Computed values

Ru(0001) with one hcp-bound O atom per four top-layer Ru atoms (2×2 periodicity), surface Ru atom (bonded to O and 9 Ru, and to 2 C of the adsorbate; 0.9 Å below the adsorbate-free surface's top heavy atom) beside the adsorbed product of the step Ru(dmbd)(CO)3 → Ru(dmbd)(CO)2* + CO* (dmbd = 2,3-dimethylbutadiene), coverage 0.99 per nm²; RPBE ΔSCF on r2SCAN+rVV10 geometries (remark: its lab check passed, but had no case like this; the product may have lower forms); Fermi-referenced Ru 3d5/2 XPS binding energy calibrated to a single measured peak: 280.26 eV; Ru 3d5/2 core-level shift with respect to the substrate line: 0.26 eV
pristine RuAl(110), surface Ru atom (bonded to 6 Al and 4 Ru, and to 2 C of the adsorbate; 0.2 Å above the adsorbate-free surface's top heavy atom) beside intact adsorbed W(CO)6, coverage 1.00 per nm²; PBEsol ΔSCF on r2SCAN+rVV10 geometries (remark: its lab check passed, but had no case like this; its calibration, in a metal, may not carry over; at best metastable, as a reacted form is lower); Fermi-referenced Ru 3d5/2 XPS binding energy calibrated to a single measured peak: 279.24 eV